First-principles data

We ran r2SCAN on Al3GaGd2 (R-3m) and found that its ρ_calc is 6.38 g/cm³, its E_hull (compound itself excluded from the hull) is 22 meV/atom, its atomisation energy per atom is 4.20 eV/atom and its density of states at the Fermi level is 0.36 per eV per atom.
We ran r2SCAN on lithium indium disulfide (P-4m2) and found that its ρ_calc is 3.40 g/cm³ and its atomisation energy per atom is 3.60 eV/atom. Measurements on LiInS2 (Pna21) find a density of 3.44 g/cm³ (single crystal, annealed, rose-coloured).
When Lu3BO6 (Cmc21) is calculated with r2SCAN, the ρ_calc is 9.15 g/cm³, the E_hull (compound itself excluded from the hull) is 68 meV/atom and the atomisation energy per atom is 7.15 eV/atom.
We ran r2SCAN+rVV10 on caustic soda (Amm2) and found that its total magnetic moment per atom is 0.00 μB per atom.